Relaxed structures from a DFT study of RhCl adsorbed on Rh(100)

They can include metastable forms and reference structures, such as a clean host or a free molecule. Learned potentials proposed many of the starting structures, and made any amorphous part.

A slab (ClRh81), relaxed in rev-vdW-DF2 with the first 48 atoms held:
82
Lattice="10.7803 0 0 0 10.7803 0 0 0 25" pbc="T T F"
Rh 0 0 6
Rh 2.695 0 6
Rh 5.39 0 6
Rh 8.085 0 6
Rh 0 2.695 6
Rh 2.695 2.695 6
Rh 5.39 2.695 6
Rh 8.085 2.695 6
Rh 0 5.39 6
Rh 2.695 5.39 6
Rh 5.39 5.39 6
Rh 8.085 5.39 6
Rh 0 8.085 6
Rh 2.695 8.085 6
Rh 5.39 8.085 6
Rh 8.085 8.085 6
Rh 1.347 1.347 7.906
Rh 4.043 1.347 7.906
Rh 6.738 1.347 7.906
Rh 9.433 1.347 7.906
Rh 1.347 4.043 7.906
Rh 4.043 4.043 7.906
Rh 6.738 4.043 7.906
Rh 9.433 4.043 7.906
Rh 1.347 6.738 7.906
Rh 4.043 6.738 7.906
Rh 6.738 6.738 7.906
Rh 9.433 6.738 7.906
Rh 1.347 9.433 7.906
Rh 4.043 9.433 7.906
Rh 6.738 9.433 7.906
Rh 9.433 9.433 7.906
Rh 0 0 9.811
Rh 2.695 0 9.811
Rh 5.39 0 9.811
Rh 8.085 0 9.811
Rh 0 2.695 9.811
Rh 2.695 2.695 9.811
Rh 5.39 2.695 9.811
Rh 8.085 2.695 9.811
Rh 0 5.39 9.811
Rh 2.695 5.39 9.811
Rh 5.39 5.39 9.811
Rh 8.085 5.39 9.811
Rh 0 8.085 9.811
Rh 2.695 8.085 9.811
Rh 5.39 8.085 9.811
Rh 8.085 8.085 9.811
Rh 1.353 1.348 11.733
Rh 4.043 1.348 11.732
Rh 6.733 1.348 11.733
Rh 9.433 1.347 11.746
Rh 1.343 4.038 11.731
Rh 4.043 4.044 11.727
Rh 6.742 4.038 11.731
Rh 9.433 4.048 11.733
Rh 1.349 6.738 11.727
Rh 4.043 6.738 11.725
Rh 6.737 6.738 11.727
Rh 9.433 6.738 11.732
Rh 1.343 9.437 11.731
Rh 4.043 9.432 11.727
Rh 6.742 9.437 11.731
Rh 9.433 9.428 11.733
Rh 0.024 2.719 13.613
Rh 2.697 2.702 13.553
Rh 5.388 2.702 13.553
Rh 8.062 2.719 13.613
Rh 0.007 5.393 13.553
Rh 2.698 5.393 13.554
Rh 5.387 5.393 13.554
Rh 8.078 5.393 13.553
Rh 0.007 8.083 13.553
Rh 2.698 8.082 13.554
Rh 5.387 8.082 13.554
Rh 8.078 8.083 13.553
Rh 0.024 10.756 13.613
Rh 2.698 10.773 13.553
Rh 5.388 10.773 13.553
Rh 8.061 10.756 13.613
Rh 9.433 1.347 15.22
Cl 9.433 1.346 17.409

A slab (ClRh81), relaxed in rev-vdW-DF2 with the first 48 atoms held:
82
Lattice="10.7803 0 0 0 10.7803 0 0 0 25" pbc="T T F"
Rh 0 0 6
Rh 2.695 0 6
Rh 5.39 0 6
Rh 8.085 0 6
Rh 0 2.695 6
Rh 2.695 2.695 6
Rh 5.39 2.695 6
Rh 8.085 2.695 6
Rh 0 5.39 6
Rh 2.695 5.39 6
Rh 5.39 5.39 6
Rh 8.085 5.39 6
Rh 0 8.085 6
Rh 2.695 8.085 6
Rh 5.39 8.085 6
Rh 8.085 8.085 6
Rh 1.347 1.347 7.906
Rh 4.043 1.347 7.906
Rh 6.738 1.347 7.906
Rh 9.433 1.347 7.906
Rh 1.347 4.043 7.906
Rh 4.043 4.043 7.906
Rh 6.738 4.043 7.906
Rh 9.433 4.043 7.906
Rh 1.347 6.738 7.906
Rh 4.043 6.738 7.906
Rh 6.738 6.738 7.906
Rh 9.433 6.738 7.906
Rh 1.347 9.433 7.906
Rh 4.043 9.433 7.906
Rh 6.738 9.433 7.906
Rh 9.433 9.433 7.906
Rh 0 0 9.811
Rh 2.695 0 9.811
Rh 5.39 0 9.811
Rh 8.085 0 9.811
Rh 0 2.695 9.811
Rh 2.695 2.695 9.811
Rh 5.39 2.695 9.811
Rh 8.085 2.695 9.811
Rh 0 5.39 9.811
Rh 2.695 5.39 9.811
Rh 5.39 5.39 9.811
Rh 8.085 5.39 9.811
Rh 0 8.085 9.811
Rh 2.695 8.085 9.811
Rh 5.39 8.085 9.811
Rh 8.085 8.085 9.811
Rh 1.337 1.344 11.728
Rh 4.037 1.338 11.732
Rh 6.732 1.348 11.726
Rh 9.417 1.363 11.709
Rh 1.345 4.042 11.731
Rh 4.044 4.039 11.723
Rh 6.739 4.042 11.722
Rh 9.432 4.048 11.726
Rh 1.353 6.738 11.748
Rh 4.04 6.74 11.741
Rh 6.742 6.736 11.723
Rh 9.443 6.743 11.732
Rh 4.043 9.427 11.748
Rh 6.739 9.435 11.731
Rh 9.436 9.443 11.728
Rh 1.361 9.419 11.751
Rh 8.09 0.013 13.549
Rh 2.696 2.684 13.546
Rh 10.767 2.691 13.549
Rh 8.097 8.084 13.546
Rh 2.691 0.027 13.599
Rh 5.394 0.013 13.554
Rh 10.755 0.025 13.606
Rh 5.39 2.696 13.554
Rh 8.081 2.699 13.552
Rh 2.703 5.349 13.551
Rh 5.401 5.38 13.554
Rh 8.084 5.39 13.554
Rh 10.768 5.387 13.554
Rh 5.431 8.077 13.551
Rh 10.753 8.089 13.599
Rh 2.761 8.02 13.675
Rh 1.339 9.441 15.254
Cl 2.922 7.853 16.049
